Simulation summary

formula, symmetry, functional, remark, result
LaMgCo, #189, r2SCAN, -, T_CW 31 K
MoPt9Zn2, #123, r2SCAN, -, T_CW 102 K
K2EuSi4O10, P-1, r2SCAN+U, -, T_CW 3.4 K
Cu6MgO8, Fm-3m, r2SCAN, -, T_CW 32 K
FeNiP, #119, r2SCAN, -, T_CW -474 K; minimum magnon velocity v_min 49 km s⁻¹
FeCrO2F2, #25, r2SCAN, -, T_CW -420 K
Ti5TaSn2, #115, r2SCAN, -, T_CW 216 K
La2Mn2C3, #12, r2SCAN, "With all its spins parallel, the crystal lies 69 meV per spin above this order in r2SCAN, which is far more than in the model. So its spins don't follow the model, and none of these values can be relied on", T_CW 219 K
Zr6MnAg, #139, r2SCAN, -, T_CW 182 K
Zr3FeN, Cmcm, r2SCAN, -, T_CW -251 K
Ni3(O2)4, #148, r2SCAN, -, T_CW 189 K
CrCo2Zn2, #139, r2SCAN, -, T_CW 246 K
MgRuO4, #13, r2SCAN, "With all its spins parallel, the crystal lies 55 meV per spin above this order in r2SCAN, which is far more than in the model. So its spins don't follow the model, and none of these values can be relied on", T_CW -102 K
Co2NiZnC, #123, r2SCAN, "With all its spins parallel, the crystal lies 30 meV per spin above this order in r2SCAN, which is far more than in the model. So its spins don't follow the model, and none of these values can be relied on", T_CW 937 K
BaEuCu2Se2F2, #99, r2SCAN+U, -, T_CW -1.2 K
Zr2CoP, #38, r2SCAN, "With all its spins parallel, the crystal lies 15 meV per spin above this order in r2SCAN, which is far less than in the model. So its spins don't follow the model, and none of these values can be relied on", T_CW -62 K
Mg6MnCrO8, #123, r2SCAN, -, T_CW 41 K
EuAg2Si2, #139, r2SCAN+U, -, T_CW -47 K
dicobalt carbide, #58, r2SCAN, -, T_CW -46 K
CuCoAlO4, #91, r2SCAN, -, T_CW 18 K
CrAl5, #167, r2SCAN, -, T_CW -1200 K
La2NiPdO6, #12, r2SCAN, -, T_CW -122 K; largest spin-wave velocity 24 km s⁻¹; minimum magnon velocity v_min 17 km s⁻¹
Li3Cr3TiO8, #166, r2SCAN, -, T_CW -221 K
CaLa3Zn4, P4/mmm, r2SCAN, -, T_CW 32 K